Simulation summary

Compound  Space group  Case  experimental value  Theory  Remark  Surface energy per unit area [J m⁻²]
VCr2O6(001)  P4_2/mnm  8.6 Å thick  -  rSCAN  doubtful: it includes the strain energy of another functional's geometry  1.63
Pt2Al3(0001)  P-3m1  15.7 Å thick  -  GGA-PBE  -  1.45
Ti2CO(11-20)  R-3m  6.0 Å thick  -  GGA-PBEsol  -  2.93
HfVSi  P4/nmm  (100) surface, 9.1 Å film  -  r2SCAN+rVV10  doubtful: it includes the strain energy of another functional's geometry  3.03
TaSi2(001)  I4/mmm  16.3 Å thick  -  GGA-PBEsol  -  2.13
HfIrSi2  Pmn21  (100) surface, 8.1 Å film  -  SevenNet-0 (machine-learned potential)  -  0.97
ZrTi2N3  P-3m1  (10-10) surface, 8.0 Å film  -  PET-OMat-S (machine-learned potential)  -  2.43
orthorhombic perovskite NaTaO3(001)  Pnma  5.5 Å thick  -  GGA-PBE  -  0.85
hexagonal MnCoGe(11-20)  -  4.1 Å thick  -  GGA-PBEsol  doubtful: it includes the strain energy of another functional's geometry  2.02
CrF2(001)  P2_1/c  9.4 Å thick  -  GGA-PBEsol  -  0.89
WC-type TaN(11-20)  -  13.2 Å thick  -  GGA-PBEsol  -  3.47
CoAu3Cu2Sn6(10-10)  P-3m1  10.8 Å thick  -  r²SCAN  doubtful: it includes the strain energy of another functional's geometry  0.80
NiZnGaBi(11-20)  P3m1  4.1 Å thick  -  LDA  -  0.88
stishovite (SiO2)  -  (001) surface, 5.4 Å thick  SiO2 (amorphous): mean surface energy = 0.27 J/m² (surface enthalpy)  MACE-MPA-0 (machine-learned potential)  -  0.68
InAl2As3(11-20)  P3m1  8.2 Å thick  -  PET-OMat-S (machine-learned potential)  -  0.56
face-centered cubic Sn(111)  -  13.9 Å thick  Sn (I41/amd): mean surface energy = 0.68 J/m² (polycrystal)  r²SCAN  -  0.25
TiNbGa2(110)  Pmmm  9.1 Å thick  -  MACE-MPA-0 (machine-learned potential)  -  1.51
InGaAlP3(010)  Cm  4.0 Å thick  -  GGA-PBE  -  0.56
BSb(110)  F-43m  7.4 Å thick  -  RPBE  -  1.05
Al2InGa3Sb6(10-10)  P31m  6.6 Å thick  -  PET-OMAD-S (machine-learned potential)  -  0.51
TiMo3CN(010)  Imm2  8.5 Å thick  -  GGA-PBEsol  -  2.27
GaAl2P3(010)  Imm2  11.6 Å thick  -  GGA-PBEsol  -  1.03
MgPb(001)  Pmma  16.0 Å thick  -  EAM (force field)  -  0.48
TiTaCoAl3  Amm2  (010) surface, 7.3 Å film  -  r²SCAN  -  2.16